| formula | space group | method | g(E_F) [per eV per atom] |
|---|---|---|---|
| TaZn5 | Cmmm | DFT-r2SCAN | 0.30 |
| FeRh6Pd | P4/mmm | DFT-r2SCAN | 1.30 |